Simulation summary

When a surface Ga atom (bonded to 3 As, and to C of the adsorbate; 0.1 Å below the adsorbate-free surface's top heavy atom) beside reacted InMe3 (split into C2H6In (on As) and CH3 (on Ga)) on bare GaAs(110) (coverage 0.74 per nm²) is calculated with r2SCAN+rVV10 (remark: other products may be lower), the shortest Ga-As bond distance is 2.45 Å, the maximum bond distance r<sub>max</sub>(Ga–As) is 2.55 Å and the interatomic distance of the Ga-C bond (substrate to adsorbate) is 1.97 Å.